DFT results

r2SCAN run on lanthanum zinc silicide La3ZnSi3 (Cmcm), (011) slab finished: E_surf = 0.89 J/m²
r2SCAN run on F6 Ge1 Pd1 (R-3), (01-12) slab finished: E_surf = 0.42 J/m²
LDA run on nickel indium antimonide NiInSb (F-43m), (110) slab, non-spin-polarized finished: E_surf = 0.83 J/m²
r2SCAN run on As3 Cd2 P1 Sn2 (C2), (210) slab finished: E_surf = 0.62 J/m²
r2SCAN run on Sc3TiPd4 (P4/mmm), (110) surface finished: E_surf = 1.31 J/m²
r2SCAN run on TaNi4Al3 intermetallic (Im-3m), (321) slab, non-spin-polarized finished: E_surf = 2.01 J/m²
r2SCAN run on tantalum vanadium boride TaVB3 (Cmcm), (111) slab finished: E_surf = 2.66 J/m²
r2SCAN run on lithium zirconium nitride LiZr2N3 (Cmcm), (130) slab finished: E_surf = 1.28 J/m²
r2SCAN run on hafnium titanium nitride HfTi3N (Pm), (001) slab finished: E_surf = 2.35 J/m²
r2SCAN run on Sm2MgPtO6 (P21/c), (011) surface finished: E_surf = 1.78 J/m²
r2SCAN run on RbTl2NbO4 (Imm2), (010) surface finished: E_surf = 0.27 J/m²
r2SCAN run on BaPdGe2 (Cmcm), (110) surface finished: E_surf = 0.72 J/m²
r2SCAN run on barium mercury sulfide BaHgS2 (Pmc2_1), (120) slab finished: E_surf = 0.46 J/m²
r2SCAN run on TiPtZn2 (F-43m), (211) surface finished: E_surf = 1.74 J/m²
r2SCAN run on corundum-type vanadium trioxide, (11-20) slab finished: E_surf = 1.50 J/m²
r2SCAN run on strontium zirconium oxide SrZr2O5 (Pnma), (001) slab finished: E_surf = 0.96 J/m²